{"formula": "Y2S2Te", "sg": "Immm", "xc": "rev-vdW-DF2", "formation energy [eV/atom]": -2.02}
{"formula": "monoclinic Ba3Cu6Ge2Si", "sg": "C2/m, no. 12", "case": "C2/m ordering, 67% unlike pairs", "xc": "hybrid DFT (HSE06)", "calculated E_gap [eV]": 0.00}
{"formula": "trigonal In2Pd4Zr3", "sg": "P-3m1, no. 164", "case": "at p = 9 GPa", "xc": "DFT (r2SCAN)", "D(E) averaged from about 0.2 eV below to about 0.2 eV above EF [states/eV per atom]": 0.474}
{"formula": "orthorhombic C2H4S2", "sg": "Pna2_1, no. 33", "case": "shear strain of +1.5% between the [010] and [100] directions", "xc": "rVV10", "τ [GPa]": 0.041}